DFT results

With PBEsol, we obtain for a Mo_V center in α-Sr₂VO₄ (I4/mmm, No. 139) (1 of 5 replaced) a ΔE_sub of 1.78 eV. With r2SCAN+SOC, we obtain for a Br_Te center (next to 3 Ag and 3 Sb) in Ag₄GeSb₃Te₈ (R3̄m, No. 166) (1 of 16 replaced) (remark: doubtful: it includes the strain energy of another functional's geometry) a ΔE_sub of -0.38 eV. Calculations on Hg substituting for In (11-fold site) in ScAuIn5 (P4/mmm) (1 in 20) with PBEsol (remark: doubtful) yield a ΔE_sub of -0.23 eV. Calculations on an Al_Sn center in Hf₂SnS₃Se₃ (P3m1, No. 156) (1 of 4 replaced) with LDA (remark: doubtful: it includes the strain energy of another functional's geometry) yield a ΔE_sub of -0.88 eV. With r2SCAN, we obtain for a Co_Nb center in Nb₃Se₄ (P6₃/m, No. 176) (1 of 12 replaced) (remark: doubtful: it includes the strain energy of another functional's geometry) a ΔE_sub of 1.79 eV. With HSE06, we obtain for an O_C center (site 1 of 2) in Nb₄WC₂N₃ (P3m1, No. 156) (1 of 8 replaced) a ΔE_sub of -3.92 eV. With HSE06, we obtain for a Sr_K center (site 2 of 2) in K₂NaSbCl₆ (R3, No. 146) (1 of 8 replaced) (remark: doubtful: it includes the strain energy of another functional's geometry) a ΔE_sub of 0.09 eV. With r2SCAN, we obtain for a Br_S center (3-fold site) in TlCuHfS₃ (Cmcm, No. 63) (1 of 18 replaced) a ΔE_sub of 0.86 eV. With AM05, we obtain for a Ti_Hf center in Hf₂Zn (I4/mmm, No. 139) (1 of 18 replaced) (remark: doubtful: it includes the strain energy of another functional's geometry) a ΔE_sub of 0.11 eV. Calculations on S substituting for N (next to 3 Al and 1 Ga) in GaAl3N2P2 (Cm) (1 in 8) with PBEsol+D3(BJ) (remark: doubtful: it includes the strain energy of another functional's geometry) yield a ΔE_sub of 0.23 eV. With r2SCAN+D3(BJ)-ATM, we obtain for a Hf_Ta center (site 3 of 3) in Ta₅Mo (C2/m, No. 12) (1 of 20 replaced) a ΔE_sub of 0.40 eV. Calculations on a Pt_Cu center in Cu₂CdGeTe₄ (I4̄2m, No. 121) (1 of 8 replaced) with mBEEF (remark: doubtful: it includes the strain energy of another functional's geometry) yield a ΔE_sub of 0.41 eV. With r2SCAN, we obtain for Cu substituting for Rh in TiVRhGa (F-43m) (1 in 8) a ΔE_sub of 2.61 eV. With HSE06, we obtain for a Sn_Bi center (site 1 of 3) in HfZr₃Bi₄ (Pmmn, No. 59) (1 of 16 replaced) a ΔE_sub of 0.15 eV. Calculations on a Ge_Ga center in Ti₃Ga (Pm3̄n, No. 223) (1 of 8 replaced) with LDA (remark: doubtful: it includes the strain energy of another functional's geometry) yield a ΔE_sub of -0.34 eV. Calculations on a Zn_Si center (5-fold site) in MgLa₂Cu₄Si₃ (C222, No. 21) (1 of 9 replaced) with HSE06 yield a ΔE_sub of 1.01 eV.